the reaction Ni(CH2CHCH2)(Cp)* + H* → Ni(Cp)* + CH3CHCH2* on Ni-terminated δ-Ni2Si(100) (axes b < a < c) precovered with 7.6 H per nm², 1.05 nm² cell by rev-vdW-DF2 (remark: the layer rearranges into a higher form than its reference, and a lower one may exist; the barrier may be too low, as DFT didn't follow the whole path; DFT didn't follow the whole path) => Ni-C distance in the transition state (breaking bond) 2.13 Å, C-H distance in the transition state (forming bond) 1.61 Å, magnitude of the transition state's imaginary frequency (rigid slab) 380 cm-1, net Bader charge on the adsorbate in the transition state -0.34 e, zero-point correction to the forward barrier -0.02 eV